DFT results

PtGaSb (F-43m) | r²SCAN | ε$_1$ at 633 nm: 7.5 | imaginary part of the dielectric constant at a wavelength of 633 nm: 15
Au7 Cs4 Sn2 (R$\bar{3}$m, No. 166) | r²SCAN | ε$_1$ at 633 nm: 4.6 | imaginary part of the dielectric constant at a wavelength of 633 nm: 6.9
silicon monotelluride (SiTe) (P$\bar{3}$m1, No. 164) | r2SCAN+rVV10 | ε$_1$ at 633 nm: 25 | imaginary part of the dielectric constant at a wavelength of 633 nm: 36
Mg4Pt2GeSi (P-6m2) | r²SCAN | ε$_1$ at 633 nm: 6.9 | imaginary part of the dielectric constant at a wavelength of 633 nm: 19
Ti4Rh7Si6 (Im-3m) | r²SCAN | ε$_1$ at 633 nm: 11 | imaginary part of the dielectric constant at a wavelength of 633 nm: 25
Ru1 Ta1 Zr1 (Cmcm, No. 63) | r²SCAN | ε$_1$ at 633 nm: 5.6 | imaginary part of the dielectric constant at a wavelength of 633 nm: 37
Zr2TiN (Immm) | r²SCAN | ε$_1$ at 633 nm: 0.70 | imaginary part of the dielectric constant at a wavelength of 633 nm: 22
As1 Ca2 Rh2 (Fdd2, No. 43) | r²SCAN | ε$_1$ at 633 nm: 2.4 | imaginary part of the dielectric constant at a wavelength of 633 nm: 12
P2 Y1 (P2$_1$/c, No. 14) | r²SCAN | ε$_1$ at 633 nm: 17 | imaginary part of the dielectric constant at a wavelength of 633 nm: 12
SrPdSn3 (I4mm) | r²SCAN | ε$_1$ at 633 nm: 0.51 | imaginary part of the dielectric constant at a wavelength of 633 nm: 23
Hf3NiIr2ZnAl2 (Amm2) | r²SCAN | ε$_1$ at 633 nm: 1.8 | imaginary part of the dielectric constant at a wavelength of 633 nm: 22
L12 PaIr$_3$ | r²SCAN | ε$_1$ at 633 nm: 8.8 | imaginary part of the dielectric constant at a wavelength of 633 nm: 21
Pr3 Sn5 (Cmcm, No. 63) | r²SCAN | ε$_1$ at 633 nm: 1.8 | imaginary part of the dielectric constant at a wavelength of 633 nm: 25
Bi1 In5 Sn1 (P4/mmm, No. 123) | r²SCAN | ε$_1$ at 633 nm: -32 | imaginary part of the dielectric constant at a wavelength of 633 nm: 20
NiRhPt6 (P4/mmm) | r²SCAN | ε$_1$ at 633 nm: -21 | imaginary part of the dielectric constant at a wavelength of 633 nm: 29
Fe1 Hf1 Ru1 Sc1 (F$\bar{4}$3m, No. 216) | r²SCAN | ε$_1$ at 633 nm: 5.3 | imaginary part of the dielectric constant at a wavelength of 633 nm: 21
Al9 Sr5 (R$\bar{3}$m, No. 166) | r²SCAN | ε$_1$ at 633 nm: 1.4 | imaginary part of the dielectric constant at a wavelength of 633 nm: 21
Ga1 Ni4 Sn3 Y2 (P$\bar{4}$m2, No. 115) | r²SCAN | ε$_1$ at 633 nm: -2.7 | imaginary part of the dielectric constant at a wavelength of 633 nm: 12
Ga1 Pd3 Y4 (Pmm2, No. 25) | r²SCAN | ε$_1$ at 633 nm: -3.8 | imaginary part of the dielectric constant at a wavelength of 633 nm: 14
Ga2 Ni7 Sc3 (R$\bar{3}$m, No. 166) | r²SCAN | ε$_1$ at 633 nm: -7.3 | imaginary part of the dielectric constant at a wavelength of 633 nm: 16
Ru5GaAl6 (Immm) | r²SCAN | ε$_1$ at 633 nm: 2.2 | imaginary part of the dielectric constant at a wavelength of 633 nm: 22
LaPd2GeSi (I4mm) | r²SCAN | ε$_1$ at 633 nm: -1.9 | imaginary part of the dielectric constant at a wavelength of 633 nm: 7.7
Pd1 Si2 Ti2 (P4/mbm, No. 127) | r²SCAN | ε$_1$ at 633 nm: 2.0 | imaginary part of the dielectric constant at a wavelength of 633 nm: 20
Ba2 Pd2 Sr1 (P4/mbm, No. 127) | r²SCAN | ε$_1$ at 633 nm: 2.8 | imaginary part of the dielectric constant at a wavelength of 633 nm: 14
Ni1 P1 Y1 (P6$_3$/mmc, No. 194) | r²SCAN | ε$_1$ at 633 nm: 1.2 | imaginary part of the dielectric constant at a wavelength of 633 nm: 9.0
Mg1 N4 Sc2 Ta1 (P2/m, No. 10) | r²SCAN | ε$_1$ at 633 nm: 2.1 | imaginary part of the dielectric constant at a wavelength of 633 nm: 0.98
Ba2ZnSn3 (Fmmm) | r²SCAN | ε$_1$ at 633 nm: 5.3 | imaginary part of the dielectric constant at a wavelength of 633 nm: 19
Mg2 Pd5 Si2 Zn1 (P4/mbm, No. 127) | r²SCAN | ε$_1$ at 633 nm: -6.5 | imaginary part of the dielectric constant at a wavelength of 633 nm: 9.6
Ba1 Ga2 Pt3 (P6/mmm, No. 191) | r²SCAN | ε$_1$ at 633 nm: -9.7 | imaginary part of the dielectric constant at a wavelength of 633 nm: 14
Ga1 Mg1 Y1 Zn1 (F$\bar{4}$3m, No. 216) | r²SCAN | ε$_1$ at 633 nm: 7.2 | imaginary part of the dielectric constant at a wavelength of 633 nm: 25
Ge3 Mg1 Pt4 Y2 (P$\bar{4}$m2, No. 115) | r²SCAN | ε$_1$ at 633 nm: -0.27 | imaginary part of the dielectric constant at a wavelength of 633 nm: 10
LaYPt (P4/nmm) | r²SCAN | ε$_1$ at 633 nm: -3.6 | imaginary part of the dielectric constant at a wavelength of 633 nm: 18